Q: What does r2SCAN meta-GGA give for Ag5Au6Ga (No. 71)?
A: The permittivity at 633 nm (ε1) is -15 and the permittivity at 633 nm (ε2) is 5.2.